First-principles data

We ran r2SCAN+rVV10 on ordered Pt<sub>2</sub>Sn<sub>1.5</sub>Si<sub>1.5</sub> [P-6m2, No. 187] and found that its electronic density of states near the Fermi level (within about 0.2 eV) is 0.310 states/eV per atom.
We ran DFT-LDA on TiMoCoAl<sub>5</sub> [P4/mmm, No. 123] and found that its electronic density of states near the Fermi level (within about 0.2 eV) is 0.730 states/eV per atom.